DFT results

compound  space group  functional  energy relative to the P-6m2 phase [meV/atom]
SeZr  P6<sub>3</sub>mc, hexagonal  LDA  620.2